VTiO₄ (space group I-4m2), relaxed from the Pmn2_1 phase; vdW-DF-C09; net spin moment 0.15 μB/atom
WMoS2Se2 (space group P-3m1); PBE+D3(BJ); volume per atom 18.5 Å^3/atom
Ta₂O₅ (space group Pmmn); DFT-PBE; reciprocal of the direction-averaged inverse hole effective mass 2.308 m₀
Mg3CdS4 (space group P-43m), -4.5% biaxial strain in the (111) plane; PBE0@PBE; calculated E_gap 4.35 eV
Al3BN4 (space group P3m1); GW (G0W0 from PBEsol); calculated E_gap 6.03 eV
CsKClI (space group P4/mmm), at a pressure of 1 GPa; DFT-PBEsol; lattice parameter a 5.014 Å; c lattice constant 6.724 Å; ρ_calc 3.284 g/cm³; average nearest-neighbor distance 3.362 Å; shortest Cl–neighbor distance in the first coordination shell 3.362 Å; maximum distance from Cl to its first-shell neighbors 3.546 Å
ZrCoLa₂O₆ (space group Fm-3m); r2SCAN+rVV10 (remark: not the ground state); calculated E_gap 0.00 eV
SnCoH₃ (space group Cmcm); rev-vdW-DF2; lattice parameter a 3.248 Å; unit-cell parameter b 13.53 Å; c lattice constant 4.763 Å; ρ_calc 5.732 g/cm³; average nearest-neighbor distance 1.475 Å
Li₂H₆SeSO₁₀ (space group P1), -0.8% equibiaxial strain in (010); r2SCAN+D3(BJ)-ATM (remark: doubtful: this method may have relaxed the cell to another structure than the given one); me* 0.84 m₀
Co₆Eu₆P₁₇ (space group I-43m); PBE+U; largest local magnetic moment (spin contribution) 6.670 Bohr magnetons
Al₂VTi (space group P4/mmm); DFT-PBEsol; average DOS within approximately ±0.2 eV of the Fermi level 0.764 states/eV per atom; mean Fermi speed 3.730 10⁵ m/s
Mo₃NbC₂N₂ (space group Pmm2); PW91; average DOS within approximately ±0.2 eV of the Fermi level 0.218 states/eV per atom
Al₈Fe₄Zr (space group I4/mmm), magnetic moments reversed on every other (101) plane; DFT-PBEsol (remark: doubtful: the average over energy may be far from the value at the Fermi level itself, and can even change the other way); average DOS within approximately ±0.4 eV of the Fermi level 0.959 states/eV per atom
SnTiS₄ (space group P-3m1); MACE-MPA-0+D3(BJ) (machine-learned potential) (remark: without LO-TO splitting); top zone-centre optical mode 361 cm⁻¹
ordered MoSe₀.₅Te₁.₅ (space group P3m1), -0.75% equibiaxial strain in (0001); PBE+D3(BJ); volume per atom 22.7 Å^3/atom
Ca₃SiSe (space group P3m1); DFT-PBEsol; enthalpy of formation -0.82 eV atom⁻¹